Simulation summary

Compound  Symmetry  Theory  Result
ordered Mg0.5Zn0.5S0.5Se0.5  P3m1, #156  PET-OMAD-S (machine-learned potential)  elastic constant C44 17.21 GPa
ordered Mg0.5Zn0.5Se  R3m, #160  MACE-MPA-0+D3(BJ) (machine-learned potential)  elastic constant C44 16.95 GPa
Cs2RbTaO8  I-42m, #121  LDA  elastic constant C44 10.02 GPa; highest zone-centre vibration of the computed cell 920.1 cm⁻¹; energy of mixing from Rb3TaO8 and Cs3TaO8 in the I-42m structure 7.755 meV/atom; Poisson's ratio (Hill average) 0.354; longitudinal speed of sound in a polycrystal 3.229 km/s; transverse speed of sound in a polycrystal 1.536 km/s
TiCuAl4  P4/nmm, #129  PET-OMAD-S (machine-learned potential)  elastic constant C44 50.54 GPa; Poisson's ratio (Hill average) 0.353; longitudinal speed of sound in a polycrystal 6.049 km/s; transverse speed of sound in a polycrystal 2.881 km/s; elastic Debye temperature 369.9 K
SnSiC2  P63mc  SevenNet-l3i5 (machine-learned potential)  elastic constant C44 80.47 GPa
Ir4Cd  R-3m, #166  PET-OMAD-S (machine-learned potential)  elastic constant C44 84.46 GPa; Poisson's ratio (Hill average) 0.291; longitudinal speed of sound in a polycrystal 4.763 km/s; transverse speed of sound in a polycrystal 2.587 km/s; elastic Debye temperature 350.0 K
ordered Ga0.5In0.5Sb  P3m1, #156  SevenNet-0+D3(BJ) (machine-learned potential)  elastic constant C44 12.43 GPa; Poisson's ratio (Hill average) 0.365; Vickers hardness (empirical estimate) 1.888 GPa
ordered In0.2Al0.8  I4/mmm, #139  PET-OMat-S (machine-learned potential)  elastic constant C44 11.84 GPa
Nb4CN2  I4/mmm, #139  PET-OMAD-S (machine-learned potential)  elastic constant C44 98.80 GPa; Poisson's ratio (Hill average) 0.295; longitudinal speed of sound in a polycrystal 7.078 km/s; transverse speed of sound in a polycrystal 3.818 km/s; elastic Debye temperature 555.7 K
Cd2HgS2Te  P3m1, #156  PET-MAD-S 1.6 (machine-learned potential)  elastic constant C44 12.68 GPa; Poisson's ratio (Hill average) 0.358; longitudinal speed of sound in a polycrystal 3.360 km/s; transverse speed of sound in a polycrystal 1.581 km/s; elastic Debye temperature 173.1 K
Sr2SnSbP2  P4mm, #99  PBE  elastic constant C44 14.58 GPa
HfTi4N5  I4/m  MACE-MPA-0 (machine-learned potential)  elastic constant C44 122.1 GPa; Poisson's ratio (Hill average) 0.257